formula & system & functional & remark & C 1s BE (vs. E_vac of the adsorbate-free surface, one-point calibration to experiment) [eV] \\
\hline
α-cristobalite SiO2(101) with 4.9 F per nm² & C atom (in C9H17N2Zr; bonded to H, 2 C and Zr; one of 5 alike) of reacted ZrCp(NMe2)3 (split into C9H17FN2Zr (with F from the slab, with no bond to the surface) and C2H6N (on Si)), coverage 0.61 per nm² & HSE06 ΔSCF on r²SCAN+rVV10 geometries & its lab check passed, but had no case like this; other products may be lower & 290.38 \\
hydroxylated m-HfO2(-111) termination (per nm²: 2.3 terminal OH, 2.3 μ-OH, 2.3 H2O) & C atom (in C4F5; bonded to 2 C and F; C-C 1.35 to 1.43 Å, C-F 1.37 Å) of reacted hexafluorobutadiene (split into F (on Hf) and C4F5 (on O)), coverage 0.76 per nm² & PBEsol ΔSCF on r²SCAN+rVV10 geometries & its lab check passed, but had no case like this; other products may be lower & 291.39 \\
amorphous Al2O3 with 7.2 OH groups/nm² & C atom (in a molecule with no bond to the surface; bonded to 3 H and C; one of 3 alike) of intact adsorbed (2,4-dimethylpentadienyl)(ethylcyclopentadienyl)ruthenium, coverage 0.90 per nm² & PBEsol ΔSCF on r²SCAN+rVV10 geometries & its lab check passed, but had no case like this; one small patch, and a learned potential made the glass; the surface is metastable, as it has a lower form & 289.73 \\
surface-hydroxylated m-ZrO2(-111) (4.5 OH_br/nm²) & C atom (bonded to 2 H, N and C; one of 4 alike) of intact adsorbed Zr(NEtMe)4, coverage 0.75 per nm² & HSE06 ΔSCF on r²SCAN+rVV10 geometries & its lab check passed, but had no case like this; a bond of the surface opens & 289.91 \\